1. delta-calcium tellurite: r²SCAN+rVV10 magnetic moment per atom 0.00 μB per atom
2. barium tetragermanate-type BaSi4O9 (No. 150): DD-r²SCANH with spin-orbit coupling calculated electronic band gap 8.40 eV